## Ru6CuP4 (P-6m2)
r²SCAN results
average QTAIM atomic volume of Ru: 13.9 Å³
average QTAIM atomic volume of Cu: 12.2 Å³
average QTAIM atomic volume of P: 12.7 Å³

## Ta4BaS8 (#2)
r2SCAN+rVV10 results
average QTAIM atomic volume of Ba: 28.5 Å³
average QTAIM atomic volume of Ta: 13.1 Å³
average QTAIM atomic volume of S: 23.5 Å³

## C12H14N2O6P2Zn (#2)
r2SCAN+rVV10 results
average QTAIM atomic volume of N: 12.9 Å³
average QTAIM atomic volume of H: 5.4 Å³
average QTAIM atomic volume of Zn: 10.0 Å³
average QTAIM atomic volume of C: 10.2 Å³
average QTAIM atomic volume of P: 3.4 Å³
average QTAIM atomic volume of O: 16.8 Å³

## Zn2Ag2Y (#12)
r²SCAN results
average QTAIM atomic volume of Y: 16.0 Å³
average QTAIM atomic volume of Ag: 21.9 Å³
average QTAIM atomic volume of Zn: 16.8 Å³

## Ga2AuLa (#63)
r²SCAN results
average QTAIM atomic volume of La: 23.1 Å³
average QTAIM atomic volume of Au: 25.9 Å³
average QTAIM atomic volume of Ga: 19.6 Å³

## Cu3Au4 (C2/m)
r²SCAN results
average QTAIM atomic volume of Cu: 11.8 Å³
average QTAIM atomic volume of Au: 18.0 Å³

## SrPd2SbAs (P4/nmm)
r²SCAN results
average QTAIM atomic volume of Sr: 18.9 Å³
average QTAIM atomic volume of Pd: 21.2 Å³
average QTAIM atomic volume of Sb: 26.3 Å³
average QTAIM atomic volume of As: 21.2 Å³

## Bi2Hg3S2Cl8 (C2/m)
r2SCAN+rVV10 results
average QTAIM atomic volume of Bi: 20.4 Å³
average QTAIM atomic volume of Hg: 23.1 Å³
average QTAIM atomic volume of S: 25.1 Å³
average QTAIM atomic volume of Cl: 29.3 Å³

## YCaB12 (#123)
r²SCAN results
average QTAIM atomic volume of Ca: 13.0 Å³
average QTAIM atomic volume of Y: 15.2 Å³
average QTAIM atomic volume of B: 9.2 Å³

## Sn2Al3CuCa3 (#189)
r²SCAN results
average QTAIM atomic volume of Ca: 14.2 Å³
average QTAIM atomic volume of Cu: 24.4 Å³
average QTAIM atomic volume of Al: 19.8 Å³
average QTAIM atomic volume of Sn: 38.8 Å³

## InAgPtZr (#216)
r²SCAN results
average QTAIM atomic volume of Zr: 13.8 Å³
average QTAIM atomic volume of Pt: 24.2 Å³
average QTAIM atomic volume of Ag: 18.5 Å³
average QTAIM atomic volume of In: 17.4 Å³

## LaCaLiS3 (#62)
r²SCAN results
average QTAIM atomic volume of Li: 3.2 Å³
average QTAIM atomic volume of Ca: 14.2 Å³
average QTAIM atomic volume of La: 20.9 Å³
average QTAIM atomic volume of S: 31.0 Å³